Simulation summary

formula; space group; case; method; remark; γ_surf [J/m²]
tetragonal Sc-Cu-Al compound Sc₃Cu₂Al; P4/mmm; (101)-oriented surface, slab thickness = 12.3 Å; WC; doubtful: it includes the strain energy of another functional's geometry; 1.89
tetragonal barium yttrium cobalt phosphide BaYCo₄P₄; P4/mmm; (101)-oriented surface, slab thickness = 3.5 Å; HISS; doubtful: it includes the strain energy of another functional's geometry; 0.82
orthorhombic Mg₂SiO₄; Fddd; (010)-oriented surface, slab thickness = 7.0 Å; optB88-vdW; doubtful: it includes the strain energy of another functional's geometry; 1.18
La2InGe; Amm2; (010) surface, 4.6 Å film; r²SCAN; -; 1.04
tetragonal dysprosium copper silicide DyCu₂Si₂; I4/mmm; (100)-oriented surface, slab thickness = 3.9 Å; PBEsol+SOC; -; 1.71
PdSnS; P213; (001) surface, 6.1 Å film; SCAN+rVV10; doubtful: it includes the strain energy of another functional's geometry; 0.87
ilmenite-type CaSnO₃; -; (101̄1)-oriented surface, slab thickness = 4.5 Å; r2SCAN+rVV10+SOC; -; 1.19
ScAsS; P4/nmm; (100) surface, 9.1 Å film; r2SCAN+D3(BJ)-ATM; -; 1.16
CsAuSe2S; C2/c; (001) surface, 14.1 Å film; MS0; doubtful: it includes the strain energy of another functional's geometry; 0.09
orthorhombic ordered Cd₀.₅Zn₀.₅O; Pna2₁; (010)-oriented surface, slab thickness = 6.9 Å; MACE-MPA-0+D3(BJ) (machine-learned potential); -; 1.03
trigonal Ir-Co-Ni compound IrCo₃Ni₂; P3m1; (112̄0)-oriented surface, slab thickness = 5.1 Å; PET-OMat-S (machine-learned potential); -; 2.49
tetragonal Mg-Co-Sn compound MgCo₄Sn₆; I4̄2m; (001)-oriented surface, slab thickness = 14.0 Å; SevenNet-l3i5 (machine-learned potential); -; 0.61
trigonal Co-Au-Ag-Sn compound CoAuAgSn₂; P3m1; (112̄0)-oriented surface, slab thickness = 6.5 Å; HSE03; doubtful: it includes the strain energy of another functional's geometry; 0.34
tetragonal Mg-Zr-Ir compound MgZr₂Ir₃; P4/mmm; (101)-oriented surface, slab thickness = 12.4 Å; r2SCAN+SOC; -; 2.34
orthorhombic Lu-Au compound LuAu₃; Pmmn; (100)-oriented surface, slab thickness = 4.9 Å; r2SCAN+rVV10; -; 1.21
orthorhombic Ca-Zn compound Ca₂Zn₃; Immm; (100)-oriented surface, slab thickness = 4.4 Å; BLYP; -; 0.79